With DFT (r2SCAN), we obtain for rhombohedral Ac6P5RbTe2 [R-3m, rhombohedral] a magnetic moment of 0.0 μ_B/atom.

With DFT (r2SCAN), we obtain for the (0001) surface of rhombohedral B8Hf2In5O24Tl [R-3, rhombohedral] an E_surf of 0.1 J/m2.

Calculations on tsumoite (BiTe) with r2SCAN+rVV10 yield a magnetic moment of 0.0 μ_B/atom.

Calculations on the (100) surface of tetragonal HfO4Si [I41/amd, tetragonal] (on: cation) with DFT (r2SCAN) yield a H2O adsorption energy (ΔE_ads) at a cationic metal or metalloid center of -1.11 eV, a NH3 adsorption energy (ΔE_ads) at a cationic metal or metalloid center of -1.28 eV and a relative energy of adsorption ΔEad(H2O) − ΔEad(NH3) at a surface metal or metalloid ion of 0.17 eV.

Calculations on tetragonal CoH2Sb4SiTa8 [I422, tetragonal] with DFT (r2SCAN) yield a maximum on-site magnetic moment of 1.47 μB, a magnetic polarization J of 0.00 T, a magnitude of the spin polarization at the Fermi level of 0.00 % and an energy advantage of parallel spin alignment over the best alternative arrangement of -9 meV per magnetic atom.

Calculations on the (010) surface of orthorhombic InLiSSe [Pmc21, orthorhombic] with DFT (r2SCAN) yield an IE (semilocal DFT) of 6.12 eV and an electron affinity (semilocal DFT) of 3.92 eV.

With DFT (r2SCAN), we obtain for trigonal B8CdHgNbTlZr4 [P3m1, trigonal] an E_f of -0.8 eV/atom.

Calculations on cubic Ni2SbTi [Fm-3m, cubic] with DFT (r2SCAN) yield a V/N of 14 Å3/atom.

Calculations on tetragonal Ga4In4S17Zn5 [I-4, tetragonal] with hybrid DFT (HSE06) yield a calculated bandgap of 2.9 eV.

With DFT (r2SCAN), we obtain for monoclinic Ca7N6Sr2 [Cm, monoclinic] an E_f of -0.9 eV/atom.

With r2SCAN+rVV10, we obtain for orthorhombic Mo3S2Ta3 [Amm2, orthorhombic] a mass density of 11.08 g/cm^3, a formation energy ΔEcp relative to the most competing phases of 277 meV atom⁻¹, an atomisation energy per atom of 6.50 eV/atom and an electronic density of states at the Fermi level N(EF) of 0.55 per eV per atom.

Calculations on tetragonal BaCuMg2Pt [P4/nmm, tetragonal] with DFT (r2SCAN) yield a V/N of 22 Å3/atom.